{"formula": "Al(CH3)I2(ads) → Al(CH3)I(ads) + I(ads) on the Mo(321) surface", "xc": "rev-vdW-DF2", "remark": "this method missed its lab check; no saddle, as the path falls straight to the products; a reactant or product has no intact minimum", "maximum energy along the proposed reaction path, relative to the gas-phase reactant [eV]": -3.02}